PBEsol run on Ta₂Zr₃N₄(101̄0) surface (space group P6₃/mmc) finished: work function = 3.8 eV